Simulation summary

crystal	space group	theory	result
monoclinic CsCuPS<sub>3</sub>	P2<sub>1</sub>/c, monoclinic	r²SCAN+rVV10 shifted to the HSE06 gap	refractive index (589 nm, 29° from c) 2.16; RI at 589 nm (along b) 2.22; real part of the refractive index at 589 nm with the electric field 42° off the a axis 2.41
monoclinic CsThSe<sub>2</sub>F	P2<sub>1</sub>/m, monoclinic	r²SCAN+rVV10 shifted to the HSE06 gap	refractive index along the a axis at 589 nm 2.01; refractive index at 589 nm normal to the ab plane 2.20; RI at 589 nm (along b) 2.36